Simulation summary

We ran r2SCAN on Ca3RhP2 [Pnma] and found that its bulk resistivity times mean free path along the axis where the product is largest is 380 ×10⁻¹⁶ Ω m².

When the 119Sn Mössbauer spectrum of CaAgAuSn [F-43m] is calculated with r2SCAN, the Sn isomer shift δ (vs. CaSnO3 or SnO2) is 2.00 mm/s and the Mössbauer quadrupole splitting of tin is 0.00 mm/s.